Simulation summary

Task: estimate the MACE-MPA-0+D3(BJ) (machine-learned potential) result for Y2TaNbN4O2 (C2, No. 5).
Answer: transverse speed of sound in a polycrystal 3.436 km/s and elastic Debye temperature 492.0 K